First-principles data

compound  symmetry  theory  volume [Å³ per atom]
Cu2In6O5Br5  Cmcm  r2SCAN meta-GGA  23
Nb2BAs  P63/mmc  r2SCAN meta-GGA  15
O4TaV  I41md, #109  r²SCAN+U  11
NbNF  P4/mmm  r2SCAN meta-GGA  12